Calculations on ZnTiCO (R3m) with GGA-PBE yield a formation energy of -0.79 eV per atom.
Calculations on Nb<sub>3</sub>V<sub>3</sub>SnGe (Pmm2) (-2.4% uniaxial strain along [010]) with GGA-PBE yield an a-axis length of 5.114 Å, a unit-cell parameter b of 5.012 Å, a unit cell dimension c of 5.047 Å, a calculated density of 7.995 g/cm³, a mean nearest-neighbor separation of 2.522 Å and a d<sub>min</sub>(Sn–first shell) of 2.805 Å.